DFT results

r2SCAN meta-GGA gives Sr3Mg4Ag4 (Immm, no. 71) a plasma frequency of 4.01 eV, a rms Fermi velocity of 5.83 ×10⁵ m/s, a resistivity times mean free path of 19.1 ×10⁻¹⁶ Ω m², a lowest plasma frequency of 3.63 eV, a highest plasma frequency of 4.37 eV and a resistivity times mean free path along best axis of 17.0 ×10⁻¹⁶ Ω m².
r2SCAN meta-GGA gives Ti2Fe3Al (P4/mmm, no. 123) an electrons per atom (filled shells, Ti 3d) of 2.9, a band centre from the Fermi level (filled shells, Ti 3d) of -1.88 eV, an electrons per atom (filled shells, Fe 3d) of 7.0, a band centre from the Fermi level (filled shells, Fe 3d) of -1.32 eV, an electrons per atom (filled shells, Al 3p) of 2.4 and a band centre from the Fermi level (filled shells, Al 3p) of -3.35 eV.
r2SCAN meta-GGA predicts that Hf2ZrPd4As4 (Pm, no. 6) has an electrons per atom (filled shells, As 4s) of 1.5, a band centre from the Fermi level (filled shells, As 4s) of -12.07 eV, an electrons per atom (filled shells, As 4p) of 3.7 and a band centre from the Fermi level (filled shells, As 4p) of -4.16 eV.
r2SCAN meta-GGA predicts that Gd3Si2S8Br (C2/c) has a distance to the next valence band of its spin of 0.00 eV.
r2SCAN meta-GGA gives Ti6C4Sb (Cmcm, no. 63) a field gradient Vzz (Sb) of 9.79 ×10²¹ V/m², a field gradient's asymmetry (Sb) of 0.36, a quadrupole coupling size (Sb) of 129 MHz and a highest NQR line (Sb) of 37.6 MHz.
r2SCAN meta-GGA gives Sc8RhCu2 (C2/m) a log moment slope with log volume of 0.97 and a hydrostatic bulk modulus of 78.7 GPa.
r2SCAN meta-GGA gives NiPd2Cu2 (C2/m, no. 12) a net magnetic moment of 0.20 μB per atom.
r2SCAN meta-GGA predicts that SrYMg2Au4 (R-3m, no. 166) has a width of hyperbolic range of 0.00 eV and a mean interband ε2 from 800 to 2500 nm of 26.
r2SCAN+rVV10 predicts that Y6GaTe3Se2 (C2/m) has an interband ε2 (3 eV) of 5.4 and an interband ε2 (5 eV) of 8.2.
r2SCAN meta-GGA gives HfCoRu2C (P4/mmm, no. 123) a volume of 12.7 Å³ per atom.
HSE06 hybrid DFT predicts that Bi2Cu2ZrO4Se2 (I4/mmm, no. 139) has a computed band gap of 1.15 eV.
r2SCAN meta-GGA predicts that Nb2CrMn (P4/mmm, no. 123) has a reflectance (450 nm) of 61 %, a reflectance (550 nm) of 61 %, a reflectance (633 nm) of 59 % and a reflectance (650 nm) of 59 %.